{"compound": "CsCl-type CsH", "space_group": "Pm-3m", "method": "a fit to the RPA's screening (on r2SCAN's bands)", "reciprocal screening length [Å⁻¹]": 1.15}
{"compound": "tetragonal rubidium barium iron phosphide RbBaFe₄P₄", "space_group": "P4/mmm, no. 123", "method": "DFT (r2SCAN)", "highest magnetic moment on any atom [Bohr magnetons]": 2.53, "spontaneous magnetization [T]": 0.00, "absolute value of the spin polarization at E_F [%]": 0.0, "ferromagnetic stabilization energy relative to the lowest competing magnetic order [meV per magnetic atom]": -172}
{"compound": "Te7SCl2", "space_group": "Cm", "method": "hybrid DFT (HSE06)", "theoretical E_g (direct) [eV]": 1.60}
{"compound": "cubic rubidium nickel iodide Rb₂NiI₆", "space_group": "Fm3̄m, no. 225", "method": "r2SCAN+rVV10", "net spin moment [μ_B/atom]": 0.02}
{"compound": "tetragonal TlBiOF₂", "space_group": "P4/nmm, no. 129", "method": "DFT (r2SCAN)", "ρ_calc [g cm⁻³]": 8.94, "formation energy ΔE_cp relative to the most competing phases [meV per atom]": 6, "cohesion energy [eV per atom]": 3.71}
{"compound": "tetragonal copper beryllium aluminum selenide CuBe₂AlSe₄", "space_group": "I4̄, no. 82", "method": "hybrid DFT (HSE06)", "volume [A^3/atom]": 19.3}
{"compound": "orthorhombic calcium bismuth oxide Ca₂BiO₄", "space_group": "Pbam, no. 55", "method": "DFT (r2SCAN)", "ρ_calc [g cm⁻³]": 5.86, "formation energy ΔE_cp relative to the most competing phases [meV per atom]": 42, "cohesion energy [eV per atom]": 4.87, "electronic DOS g(E_F) [per eV per atom]": 0.31}
{"compound": "Np3Rh4Ge4", "space_group": "Immm", "method": "DFT (r2SCAN)", "net spin moment [μ_B/atom]": 0.00}